AgCuS (Cmcm), Zn substituting for Cu, 1 in 8 | LDA (remark: doubtful: it includes the strain energy of another functional's geometry) | substitution energy: 0.54 eV
beta-N4Si3, Sb replacing Si, site fraction 1/12 | r2SCAN (remark: doubtful: it includes the strain energy of another functional's geometry) | substitution energy: 7.41 eV
Ac3In (#194), Ba replacing Ac, site fraction 1/18 | PET-OMat-S (machine-learned potential) | substitution energy: 0.19 eV
Mo2S3Se (P-3m1), Bi substituting for Se, 1 in 6 | LDA (remark: doubtful: it includes the strain energy of another functional's geometry) | substitution energy: 2.08 eV
fluorite-type CoSi2, Ru replacing Co, site fraction 1/8 | PBE (remark: doubtful: it includes the strain energy of another functional's geometry) | substitution energy: 0.89 eV
Mg2Mn2N (#65), Cd replacing Mn (12-fold site), site fraction 1/12 | PET-OMat-S (machine-learned potential) | substitution energy: -1.15 eV
InAl5N6 (Cm), Pb substituting for Al (site 4 of 5), 1 in 10 | r2SCAN (remark: doubtful: it includes the strain energy of another functional's geometry) | substitution energy: 6.12 eV
O3SiZn (#155), Cd replacing Zn, site fraction 1/8 | PBEsol | substitution energy: 1.59 eV
B2PN (P-4m2), C substituting for P, 1 in 8 | PBEsol (remark: doubtful: it includes the strain energy of another functional's geometry) | substitution energy: -0.32 eV
zinc-blende BeSe (F-43m), P substituting for Se, 1 in 27 | MACE-MPA-0 (machine-learned potential) | substitution energy: 1.33 eV
ordered Ge0.125Si0.875 (#6), In replacing Ge (site 2 of 2), site fraction 1/4 | AM05 (remark: doubtful: it includes the strain energy of another functional's geometry) | substitution energy: 1.28 eV
ordered Cd0.25Zn0.75O (#156), Cu replacing Zn (site 2 of 3), site fraction 1/12 | PBE | substitution energy: 2.50 eV
Si5C2Ge3 (Cm), P substituting for C (site 1 of 2), 1 in 6 | PET-OMAD-S (machine-learned potential) | substitution energy: -1.48 eV
AsBiCa4 (#107), Si replacing As, site fraction 1/5 | MACE-MPA-0 (machine-learned potential) | substitution energy: 1.44 eV
ordered GeS0.25Se0.5Te0.25 (#160), Cl replacing Se (site 1 of 2), site fraction 1/8 | PBE | substitution energy: 0.33 eV
ordered W0.5Mo0.5PCl (#156), Te replacing Cl (next to 3 Mo), site fraction 1/8 | LDA (remark: doubtful: it includes the strain energy of another functional's geometry) | substitution energy: 1.77 eV
SnSi (F-43m), As substituting for Sn, 1 in 16 | PBE+D3 (remark: doubtful: it includes the strain energy of another functional's geometry) | substitution energy: 0.49 eV
Si5Sn2 (#160), Sb replacing Sn (site 1 of 4), site fraction 1/12 | PBEsol | substitution energy: 0.52 eV
AuGaZn (#157), Cu replacing Au (next to 6 Ga and 3 Zn), site fraction 1/9 | PBEsol | substitution energy: 0.23 eV
ordered Bi2Te0.25Se0.75 (#156), In replacing Bi (site 6 of 8), site fraction 1/32 | r2SCAN+D3(BJ)-ATM (remark: doubtful: it includes the strain energy of another functional's geometry) | substitution energy: 0.43 eV
MgMnSeTe (Pm), Cu substituting for Mn, 1 in 8 | PBEsol (remark: doubtful) | substitution energy: -0.12 eV
ordered In0.375Ga0.25Al0.375N (#156), Si replacing Ga (site 2 of 2), site fraction 1/6 | PET-OMat-S (machine-learned potential) | substitution energy: -0.82 eV
F3In (#167), Zn replacing In, site fraction 1/8 | PBEsol+D3 (remark: doubtful: it includes the strain energy of another functional's geometry) | substitution energy: 3.65 eV
Br3PSc2 (#123), Te replacing P, site fraction 1/4 | PBE | substitution energy: -1.13 eV